r²SCAN gives Ge substituting for Sb in RbSbF3Br (space group P-1) (1 in 6) (remark: doubtful: the result may have an error that comes from the set-up or the analysis) a maximum local spin moment of 0.176 μB.
GGA-PBEsol gives a (10-10) film of Sc3Ir2In3 (about 13 Å thick (on the ordered crystal's own axes), with Y for the outermost Sc) a ⟨dNN⟩ of 2.732 angstrom, a height difference Δz between the highest and lowest atoms of 11.98 angstrom and a distance from a substituent to the closest unsubstituted atom of the slab of 2.687 angstrom.
AM05 gives the (010) facet of La2NiAu2 (space group C2/m) (d_slab = 8.0 Å) a density of states within about 0.2 eV of the Fermi energy of 0.681 states/eV per atom.
GGA-PBEsol gives the (100) facet of Ni2PtF8 (space group C2/m) (d_slab = 9.2 Å) (remark: not the ground state) an electron affinity of 6.64 eV.
GGA-PBEsol gives a neutral V_Ba center (site 2 of 2) in Ba2SrPbSe4 (space group P2/m) (32-atom supercell) (remark: doubtful) a net spin magnetic moment per cell of 0.277 μB and a maximum local spin moment of 0.037 μB.
HSE gives the (010) surface of NbVO5 (space group P21/m) (5.5 Å film) a VBM depth below vacuum of 8.30 eV.
GGA-PBEsol gives FeMn2S4 (space group Cm) (remark: doubtful: the average over energy may be far from the value at the Fermi level itself, and can even change the other way) a density of states within about 0.4 eV of the Fermi energy of 0.712 states/eV per atom.
r²SCAN gives a thin film exposing the (001) face of CaLaSi2 (film thickness ~13 Å, plane indexed on the ordered lattice, Sn replacing the outermost Si atoms) a theoretical energy band gap of 0.00 eV.
r²SCAN gives a Ni_Pd center in Rh2PdAl3 (space group P4/mmm) (on 1 of 4 sublattice sites) a density of states within about 0.4 eV of the Fermi energy of 0.352 states/eV per atom.
HSE predicts that a H_O center in double perovskite MgLa2GeO6 (on 1 of 18 sublattice sites) has a substitutional energy of 6.21 eV.
r²SCAN gives the (110) facet of ZrRh5Al4 (space group P4/mmm) (d_slab = 8.4 Å) an E_surf of 2.10 J/m2.
MS-PBEl gives a sheet of Sn3S4Se2 (space group R3) (3 layers) (remark: doubtful) a VBM depth below vacuum of 6.02 eV.